First-principles data

strontium germanide (SrGe3) (space group R-3m) | r²SCAN+rVV10 | net moment: 0.00 μB/atom
Ni2Ir5Au2 intermetallic (space group P-3m1), (0001) slab, slab: large | r²SCAN | adsorption energy of H by r2SCAN: 0.41 eV | adsorption energy of O by r2SCAN: 3.00 eV | adsorption energy of H less that of O by r2SCAN: -2.59 eV
strontium calcium aluminum telluride (SrCaAl4Te8) (space group P422) | r²SCAN+rVV10 | net moment: 0.00 μB/atom
calcium vanadium oxide (Ca2VO4) (space group Pbam) | HSE06 | energy of formation: -2.91 eV/atom
Lu17Ga18ZrO53N (space group P3m1) | HSE06 | calculated band gap with spin-orbit coupling: 3.44 eV
NaLa2SbO6 (011) (space group P21/c) | r²SCAN+U (remark: perhaps lowered by a distortion) | surface energy: 1.27 J/m2
magnesium mercury zinc oxide (Mg24HgZn7O32) (space group P-42m) | r²SCAN | density: 4.74 g/cm³ | energy above competing phases: 50 meV/atom | cohesive energy: 4.78 eV/atom
ScTi3Ni3Pt9 (space group P4/mmm) | r²SCAN | density: 15.29 g/cm³ | energy above competing phases: 25 meV/atom | cohesive energy: 6.09 eV/atom
Si2(CN2)N2 (100) (space group Aea2) | RPBE | adsorption energy of NH3 by RPBE: -1.56 eV
lithium magnesium hafnium nitride (Li2MgHf2N4) (space group R-3m) | r²SCANh | net moment: 0.00 μB/atom
potassium sodium telluride (KNaTe) (space group Pnma), Sb_Te center | the study of a defect (r²SCAN+rVV10, against HSE06's band edges) | defect's formation energy in mid-gap, under the growth that favours it: 0.72 eV
potassium tantalum sulfide (KTa2S4) (space group Pmmn) | r²SCAN | energy of formation: -1.42 eV/atom